{"formula": "amorphous InGaZnO4 (cooled at 3 K/ps)", "case": "In atom (neighbours O at 2.08, 2.11, 2.17, 2.18, 2.33 and 2.51 Å; nearest metal Ga at 3.18 Å; 3.87 Å from the defect) at interstitial H (charge 0; as H on metal; nearest metals Zn at 1.7 Å, Zn at 1.8 Å, Ga at 2.9 Å, Zn at 3.4 Å and Zn at 3.5 Å)", "xc": "r2SCAN", "remark": "a learned potential made the glass; this form is never the stable one in HSE06", "N_s↑ − N_s↓ in the atom's PAW sphere [electrons]": -0.003, "p-projected spin density integrated over the atomic PAW sphere [electrons]": -0.002, "d spin density integrated over the atom's PAW sphere [electrons]": 0.001}
{"formula": "amorphous Ga-Zn oxide (Ga:Zn = 5:1)", "case": "O atom (neighbours Ga at 1.90 Å (which has 6 O), Ga at 1.93 Å (5 O), Ga at 2.10 Å (6 O), Zn at 2.13 Å (4 O); 2.58 Å from the defect) at interstitial H (charge 0; as H on metal; nearest metals Zn at 1.8 Å, Zn at 2.3 Å, Ga at 2.5 Å, Ga at 2.9 Å and Ga at 3.1 Å)", "xc": "LAK on r2SCAN geometries", "remark": "a learned potential made the glass; this form is never the stable one in HSE06", "N_s↑ − N_s↓ in the atom's PAW sphere [electrons]": 0.002, "p-projected spin density integrated over the atomic PAW sphere [electrons]": 0.059}
{"formula": "amorphous-phase Ga₂O₃", "case": "Ga atom (neighbours O at 1.86, 1.87 and 1.87 Å; H at 1.53 Å; nearest metal Ga at 2.95 Å; 1.53 Å from the defect) at an O vacancy holding one H (charge 0; as H on metal; the missing O was bonded to 3 Ga; nearest metals Ga at 1.8 Å, Ga at 2.0 Å, Ga at 2.1 Å, Ga at 3.2 Å and Ga at 3.4 Å)", "xc": "HSE06 on r2SCAN geometries", "remark": "a learned potential made the glass; this form is never the stable one in HSE06", "N_s↑ − N_s↓ in the atom's PAW sphere [electrons]": 0.011, "p-projected spin density integrated over the atomic PAW sphere [electrons]": 0.014, "d spin density integrated over the atom's PAW sphere [electrons]": 0.004}
{"formula": "amorphous In-Ga-Zn oxide (In:Ga:Zn = 10:1:1)", "case": "In atom (neighbours O at 2.11, 2.13, 2.14, 2.19 and 2.27 Å; nearest metal In at 3.12 Å; 5.43 Å from the defect) at an O vacancy holding one H (charge 0; as H on metal; the missing O was bonded to 4 In; nearest metals In at 1.9 Å, In at 2.3 Å, Zn at 2.6 Å, In at 2.8 Å and In at 2.9 Å)", "xc": "HSE06 on r2SCAN geometries", "remark": "a learned potential made the glass; it may ionize in a larger cell; this form is never the stable one in HSE06", "N_s↑ − N_s↓ in the atom's PAW sphere [electrons]": 0.003, "p-projected spin density integrated over the atomic PAW sphere [electrons]": 0.000, "d spin density integrated over the atom's PAW sphere [electrons]": 0.000}
{"formula": "amorphous In-Ga-Zn-O (In:Ga:Zn = 5:1:3)", "case": "H atom (neighbours In at 1.84 Å (which has 4 O), In at 1.91 Å (5 O); nearest O at 2.52 and 2.77 Å) at an O vacancy holding one H (charge 0; as H on metal; the missing O was bonded to 2 In, 1 Ga and 1 Zn; nearest metals In at 2.0 Å, In at 2.0 Å, In at 2.6 Å, In at 3.3 Å and Ga at 3.5 Å)", "xc": "HSE06 on r2SCAN geometries", "remark": "a learned potential made the glass; the structure isn't a minimum in HSE06; it may ionize in a larger cell; this form is never the stable one in HSE06", "N_s↑ − N_s↓ in the atom's PAW sphere [electrons]": 0.006}
{"formula": "amorphous In-Ga-Zn-O (In:Ga:Zn = 1:3:2)", "case": "Ga atom (neighbours O at 1.81, 1.88 and 1.90 Å; nearest metal Zn at 2.92 Å; 1.73 Å from the defect) with the most spin in its sphere at an O vacancy (charge +1; the missing O was bonded to 2 Ga and 1 Zn; nearest metals Ga at 1.7 Å, Ga at 1.8 Å, Zn at 2.0 Å, Ga at 2.7 Å and Zn at 3.4 Å)", "xc": "r2SCAN", "remark": "a learned potential made the glass; this form is never the stable one in HSE06", "N_s↑ − N_s↓ in the atom's PAW sphere [electrons]": 0.085, "p-projected spin density integrated over the atomic PAW sphere [electrons]": 0.105, "d spin density integrated over the atom's PAW sphere [electrons]": 0.009}
{"formula": "amorphous In-Ga-Zn-O (In:Ga:Zn = 4:2:3)", "case": "O atom (neighbours Ga at 1.87 Å (which has 3 O), Zn at 2.07 Å (5 O), In at 2.12 Å (6 O), In at 2.31 Å (6 O); 3.12 Å from the defect) at an O vacancy (charge +1; the missing O was bonded to 1 In, 1 Ga and 1 Zn; nearest metals Ga at 1.9 Å, Zn at 2.3 Å, In at 2.6 Å, Zn at 3.0 Å and In at 3.5 Å)", "xc": "r2SCAN", "remark": "a learned potential made the glass; it may ionize in a larger cell; this form is never the stable one in HSE06", "N_s↑ − N_s↓ in the atom's PAW sphere [electrons]": 0.005, "p-projected spin density integrated over the atomic PAW sphere [electrons]": 0.046}
{"formula": "amorphous In-Ga-Zn-O (In:Ga:Zn = 1:2:1)", "case": "H atom (neighbours Ga at 1.58 Å (which has 3 O); nearest O at 2.45 and 2.64 Å) at an O vacancy holding one H (charge 0; as H on metal; the missing O was bonded to 2 Ga and 1 Zn; nearest metals Ga at 1.6 Å, Zn at 2.1 Å, Ga at 2.3 Å, Ga at 3.1 Å and Zn at 3.1 Å)", "xc": "HSE06 on r2SCAN geometries", "remark": "a learned potential made the glass; this form is never the stable one in HSE06", "N_s↑ − N_s↓ in the atom's PAW sphere [electrons]": 0.008}
{"formula": "amorphous In-Ga-Zn oxide (In:Ga:Zn = 2:3:1)", "case": "O atom (neighbours Ga at 1.83 Å (which has 4 O), Zn at 1.93 Å (5 O), In at 2.09 Å (4 O); 3.13 Å from the defect) at an O vacancy (charge +1; the missing O was bonded to 3 In; nearest metals In at 2.0 Å, In at 2.1 Å, In at 2.5 Å, Zn at 3.4 Å and Ga at 3.5 Å)", "xc": "LAK on r2SCAN geometries", "remark": "a learned potential made the glass; this form is never the stable one in HSE06", "N_s↑ − N_s↓ in the atom's PAW sphere [electrons]": 0.004, "p-projected spin density integrated over the atomic PAW sphere [electrons]": 0.053}
{"formula": "amorphous In-Ga-Zn oxide (In:Ga:Zn = 2:1:1)", "case": "Zn atom (neighbours O at 1.94, 1.95, 2.05 and 2.27 Å; H at 1.67 Å; nearest metal In at 2.99 Å; 1.67 Å from the defect) at an O vacancy holding two H (charge +1; as two H on metals; the missing O was bonded to 1 In, 1 Ga and 2 Zn; nearest metals In at 1.8 Å, Zn at 2.2 Å, Zn at 2.2 Å, Ga at 2.3 Å and Zn at 3.5 Å)", "xc": "r2SCAN", "remark": "a learned potential made the glass; the structure isn't a minimum in HSE06; this form is never the stable one in HSE06", "N_s↑ − N_s↓ in the atom's PAW sphere [electrons]": -0.012, "p-projected spin density integrated over the atomic PAW sphere [electrons]": 0.010, "d spin density integrated over the atom's PAW sphere [electrons]": 0.074}
{"formula": "amorphous In-Ga-Zn oxide (In:Ga:Zn = 1:3:6)", "case": "In atom (neighbours O at 2.08, 2.14, 2.16, 2.18 and 2.19 Å; nearest metal Zn at 2.93 Å; 3.89 Å from the defect) at an O vacancy holding one H (charge 0; as H on metal; the missing O was bonded to 1 In and 2 Zn; nearest metals Zn at 1.8 Å, In at 2.2 Å, Zn at 2.5 Å, Zn at 2.8 Å and Zn at 3.0 Å)", "xc": "HSE06 on r2SCAN geometries", "remark": "a learned potential made the glass; it may ionize in a larger cell; this form is never the stable one in HSE06", "N_s↑ − N_s↓ in the atom's PAW sphere [electrons]": 0.006, "p-projected spin density integrated over the atomic PAW sphere [electrons]": 0.003, "d spin density integrated over the atom's PAW sphere [electrons]": 0.003}
{"formula": "amorphous In-Ga-Zn-O (In:Ga:Zn = 3:1:1)", "case": "In atom (neighbours O at 2.13, 2.16, 2.24, 2.26 and 2.28 Å; H at 1.84 Å; nearest metal Ga at 3.01 Å; 1.84 Å from the defect) at an O vacancy holding one H (charge 0; as H on metal; the missing O was bonded to 3 In; nearest metals In at 2.0 Å, In at 2.1 Å, In at 2.1 Å, Ga at 3.5 Å and In at 3.8 Å)", "xc": "HSE06 on r2SCAN geometries", "remark": "a learned potential made the glass; it may ionize in a larger cell; this form is never the stable one in HSE06", "N_s↑ − N_s↓ in the atom's PAW sphere [electrons]": 0.005, "p-projected spin density integrated over the atomic PAW sphere [electrons]": 0.007, "d spin density integrated over the atom's PAW sphere [electrons]": 0.004}
{"formula": "a-In-Ga-O (cation ratio In:Ga = 1:5)", "case": "Ga atom (neighbours O at 1.78, 1.81 and 1.81 Å; H at 1.88 Å; nearest metal In at 3.06 Å; 1.88 Å from the defect) at an O vacancy holding two H (charge +1; as H2; the missing O was bonded to 1 In and 2 Ga; nearest metals Ga at 1.9 Å, Ga at 2.2 Å, In at 2.4 Å, Ga at 3.3 Å and Ga at 3.6 Å)", "xc": "r2SCAN", "remark": "a learned potential made the glass; this form is never the stable one in HSE06", "N_s↑ − N_s↓ in the atom's PAW sphere [electrons]": 0.011, "p-projected spin density integrated over the atomic PAW sphere [electrons]": 0.027, "d spin density integrated over the atom's PAW sphere [electrons]": 0.014}
{"formula": "a-In-Ga-O (cation ratio In:Ga = 1:2)", "case": "Ga atom (neighbours O at 1.85, 1.87 and 1.89 Å; nearest metal In at 2.91 Å; 1.8 Å from the defect) with the most spin in its sphere at an O vacancy (charge +1; the missing O was bonded to 1 In and 2 Ga; nearest metals Ga at 1.8 Å, Ga at 2.0 Å, In at 2.3 Å, In at 3.3 Å and Ga at 3.5 Å)", "xc": "r2SCAN", "remark": "a learned potential made the glass; it may ionize in a larger cell; this form is never the stable one in HSE06", "N_s↑ − N_s↓ in the atom's PAW sphere [electrons]": 0.124, "p-projected spin density integrated over the atomic PAW sphere [electrons]": 0.095, "d spin density integrated over the atom's PAW sphere [electrons]": 0.000}
{"formula": "amorphous Ga-Zn oxide (Ga:Zn = 1:1)", "case": "O atom (neighbours Ga at 1.85 Å (which has 4 O), Ga at 1.86 Å (4 O), Ga at 1.88 Å (4 O); H at 2.22 Å; 2.22 Å from the defect) at interstitial H (charge 0; as H on metal; nearest metals Zn at 1.8 Å, Ga at 2.6 Å, Ga at 2.7 Å, Ga at 2.8 Å and Ga at 2.9 Å)", "xc": "r2SCAN", "remark": "a learned potential made the glass; this form is never the stable one in HSE06", "N_s↑ − N_s↓ in the atom's PAW sphere [electrons]": 0.004, "p-projected spin density integrated over the atomic PAW sphere [electrons]": 0.057}
{"formula": "amorphous In-Ga-Zn-O (In:Ga:Zn = 3:1:2)", "case": "Ga atom (neighbours O at 1.83, 1.83 and 1.86 Å; nearest metal In at 2.78 Å; 1.79 Å from the defect) with the most spin in its sphere at an O vacancy (charge +1; the missing O was bonded to 1 In, 1 Ga and 2 Zn; nearest metals Ga at 1.8 Å, In at 2.0 Å, Zn at 2.6 Å, Zn at 2.8 Å and Zn at 2.9 Å)", "xc": "r2SCAN", "remark": "a learned potential made the glass; the structure isn't a minimum in HSE06; this form is never the stable one in HSE06", "N_s↑ − N_s↓ in the atom's PAW sphere [electrons]": 0.068, "p-projected spin density integrated over the atomic PAW sphere [electrons]": 0.093, "d spin density integrated over the atom's PAW sphere [electrons]": 0.012}